Pt in #225, non-close-packed step running along [112̄] on the (111) surface, no reconstruction, monolayer-high, from the (354) vicinal surface with 11.1 Å wide terraces; r2SCAN+rVV10 on rescaled PBEsol geometries (remark: this method missed its lab check); step formation energy E_step per unit cell along the step 674 meV; step line energy 139.8 meV/Å
N1 Ti1 in #225, open step (edge ∥ [112̄]) on the (111) surface (Ti termination), monolayer-high unreconstructed step from the (7 11 9) vicinal surface, terrace width 13.4 Å, second most stable edge termination in PBEsol for μ midway between the elemental limits, lowest-coordinated edge atom Ti (CN 2), stoichiometric; r2SCAN+rVV10 on rescaled PBEsol geometries (remark: this method missed its lab check; run without spin, though a magnetic state lies lower; the unreconstructed terrace may be unstable against steps); step formation energy E_step per unit cell along the step 697 meV; step line energy 134.4 meV/Å